1. Mo6CoPt (P4/mmm), neutral Co-on-Mo antisite (next to 2 Co, 8 Mo and 2 Pt), 32-atom cell: PBEsol density of states within about 0.4 eV of the Fermi level 1.002 states/eV per atom
2. Mn$_{2}$IrN(11$\bar{2}$0) surface (P$\bar{6}$m2), 9.2 Å thick film: r²SCAN (remark: doubtful: the cells may be in different spin or electronic states, so their differences needn't come from the stated change) surface energy 1.59 J/m2
3. CsRbAgP (Ama2): r²SCAN mean electron effective mass 0.55 m_e
4. CoI$_{2}$O$_{6}$(100) surface (P2$_{1}$), 10.8 Å thick film: PBEsol largest spin moment on one atom 2.468 μB